We ran DFT-r2SCAN on hexagonal CsLuS<sub>2</sub> (P6<sub>3</sub>/mmc, No. 194) (remark: without LO-TO splitting) and found that its highest Γ-point phonon frequency is 289 cm^-1.
We ran PET-OMATPES, in a cluster expansion on structures that the potential relaxed and DFT didn't on trigonal Ni<sub>2</sub>BeSi<sub>2</sub> (P-3m1, No. 164) (pair: Be Si) and found that its order–disorder transition temperature from an MLIP-based cluster expansion is 1842 K, its antisite fraction at 1000 K from an MLIP-based cluster expansion is 1.2 % and its ordering energy from an MLIP-based cluster expansion is 78 meV per atom.